Simulation summary

According to rev-vdW-DF2, CH2OH/Mo(111) has a net Bader charge on the adsorbate of -0.55 e, a work function change on adsorption (one adsorbate per 1.2 nm²) of -0.10 eV and a highest harmonic wavenumber of the adsorbate of 3245 cm-1.
At the LC-ωPBE-D3(BJ)/SMD//B3LYP-D4 level, the aqueous cleavage of the Ge-H bond of Ge(OH)3-H by HF (3 further explicit waters, etchant at 1 mol/L, an alternative to the lowest path found, associative path) (remark: this method missed its lab check; ωB97M-V's barriers for Ge and SiGe are far above those from measured etch rates) shows a Gibbs energy barrier at 25 °C (largest rise from the reactants or any minimum reached first) of 133.1 kJ/mol.
At the DFT (PBEsol) level, Si3N4 (P6_3/m) (β-Si3N4 type, strained along the (10-10) normal, no transverse cell relaxation) shows a true tensile stress (at 1.2% tensile strain) of 4.87 GPa, a true tensile stress (at 3% tensile strain) of 12.0 GPa, a true tensile stress (at 6% tensile strain) of 23.1 GPa, a true tensile stress (at 9% tensile strain) of 33.2 GPa, a true tensile stress (at 12% tensile strain) of 42.0 GPa and a true tensile stress (at 15% tensile strain) of 49.0 GPa.
According to ωB97X-D3(BJ), gaseous InCl(NH2)2 (name: diamidochloroindium) has a zero-point energy of 1.398 eV, a lowest harmonic wavenumber of 104 cm-1 and a highest harmonic wavenumber of 3692 cm-1.